Task: estimate the r²SCAN+rVV10 result for TiBr₄/α-cristobalite SiO₂(101), single-silanol density 4.9 nm⁻² (intact molecule, surface coverage 0.61 nm^-2).
Answer: deformation energy of the surface 0.17 eV, deformation energy of the adsorbate 0.44 eV, interaction energy of the deformed adsorbate and surface -1.29 eV, nonlocal dispersion term of the adsorption energy -0.34 eV, zero-point energy change on adsorption 0.01 eV and highest harmonic wavenumber of the adsorbate 370 cm-1

Q: What does r²SCAN+rVV10 give for N₂H₄ adsorbed on bare θ-TaN(0001), ending in Ta (intact molecule, surface coverage 1.12 nm^-2) (remark: the surface is metastable, as it has a lower form; at best metastable, as a reacted form is lower in r2SCAN+rVV10)?
A: The deformation energy of the surface is 0.14 eV, the deformation energy of the adsorbate is 0.30 eV, the interaction energy of the deformed adsorbate and surface is -2.51 eV, the nonlocal dispersion term of the adsorption energy is -0.30 eV, the zero-point energy change on adsorption is 0.07 eV and the highest harmonic wavenumber of the adsorbate is 3450 cm-1.

Q: What does r²SCAN+rVV10 give for Si(OEt)4 adsorbed on hydroxylated hexagonal La2O3(0001), with 10.0 OH per nm² (intact molecule, surface coverage 0.83 nm^-2) (remark: one of several forms of this termination; the surface is metastable, as it has a lower form)?
A: The deformation energy of the surface is 0.67 eV, the deformation energy of the adsorbate is 3.56 eV, the interaction energy of the deformed adsorbate and surface is -5.83 eV and the nonlocal dispersion term of the adsorption energy is -0.83 eV.

Q: What does r²SCAN+rVV10 give for NEt3 adsorbed on bare RuO2(110) (coverage 0.85 per nm², intact) (remark: the slab's magnetism is unchecked; the slab's magnetism is probably much exaggerated)?
A: The deformation energy of the surface is 0.33 eV, the deformation energy of the adsorbate is 0.52 eV, the interaction energy of the deformed adsorbate and surface is -2.70 eV and the nonlocal dispersion term of the adsorption energy is -0.74 eV.

Q: What does r²SCAN+rVV10 give for AlMe3 adsorbed on bare TiN(111), ending in Ti (intact molecule, surface coverage 1.08 nm^-2) (remark: the program warned about an electronic state; the slab's magnetism is unchecked; the slab's magnetism is probably much exaggerated; at best metastable, as a reacted form is lower in r2SCAN+rVV10)?
A: The deformation energy of the surface is 0.15 eV, the deformation energy of the adsorbate is 2.95 eV, the interaction energy of the deformed adsorbate and surface is -6.10 eV and the nonlocal dispersion term of the adsorption energy is -0.53 eV.

Q: What does r²SCAN+rVV10 give for TiCl₄ adsorbed on the bare (111) facet of Rh (intact molecule, surface coverage 1.01 nm^-2)?
A: The deformation energy of the surface is 0.23 eV, the deformation energy of the adsorbate is 3.28 eV, the interaction energy of the deformed adsorbate and surface is -6.52 eV, the nonlocal dispersion term of the adsorption energy is -0.84 eV, the zero-point energy change on adsorption is 0.00 eV and the highest harmonic wavenumber of the adsorbate is 346 cm-1.

Task: estimate the r²SCAN+rVV10 result for SiH3(NMe2) adsorbed on bare bixbyite Y2O3(111) (coverage 0.52 per nm², intact).
Answer: deformation energy of the surface 0.83 eV, deformation energy of the adsorbate 2.09 eV, interaction energy of the deformed adsorbate and surface -4.72 eV and nonlocal dispersion term of the adsorption energy -0.44 eV

Task: estimate the r²SCAN+rVV10 result for HfCl₄ on unpassivated InP(110) (intact molecule, surface coverage 0.68 nm^-2).
Answer: deformation energy of the surface 0.60 eV, deformation energy of the adsorbate 2.68 eV, interaction energy of the deformed adsorbate and surface -4.77 eV, nonlocal dispersion term of the adsorption energy -0.46 eV, zero-point energy change on adsorption 0.01 eV and highest harmonic wavenumber of the adsorbate 364 cm-1

Task: estimate the r²SCAN+rVV10 result for Ti(NMe2)4 adsorbed on Si(100)-(2×1), with one H on each dimer atom (intact molecule, surface coverage 0.85 nm^-2).
Answer: deformation energy of the surface 0.01 eV, deformation energy of the adsorbate 0.02 eV, interaction energy of the deformed adsorbate and surface -0.64 eV and nonlocal dispersion term of the adsorption energy -0.49 eV

Q: What does r²SCAN+rVV10 give for MoO₂Cl₂ on m-HfO₂(-111) bearing 2.3 singly coordinated OH, 2.3 bridging OH and 2.3 molecular H₂O per nm² (intact molecule, surface coverage 0.76 nm^-2) (remark: a bond of the surface opens)?
A: The deformation energy of the surface is 1.74 eV, the deformation energy of the adsorbate is 2.23 eV, the interaction energy of the deformed adsorbate and surface is -6.28 eV, the nonlocal dispersion term of the adsorption energy is -0.57 eV, the zero-point energy change on adsorption is 0.03 eV and the highest harmonic wavenumber of the adsorbate is 996 cm-1.

Task: estimate the r²SCAN+rVV10 result for Sn(C5H7O2)2 on hydroxylated α-Al₂O₃(0001) with 15.3 bridging OH per nm² (intact molecule, surface coverage 0.73 nm^-2).
Answer: deformation energy of the surface 0.18 eV, deformation energy of the adsorbate 0.24 eV, interaction energy of the deformed adsorbate and surface -1.85 eV and nonlocal dispersion term of the adsorption energy -0.75 eV

Task: estimate the r²SCAN+rVV10 result for NO adsorbed on the bare (111) facet of Pt (intact molecule, surface coverage 0.94 nm^-2) (remark: the program warned about an electronic state).
Answer: deformation energy of the surface 0.24 eV, deformation energy of the adsorbate 0.11 eV, interaction energy of the deformed adsorbate and surface -2.43 eV, nonlocal dispersion term of the adsorption energy -0.18 eV, zero-point energy change on adsorption 0.07 eV and highest harmonic wavenumber of the adsorbate 1529 cm-1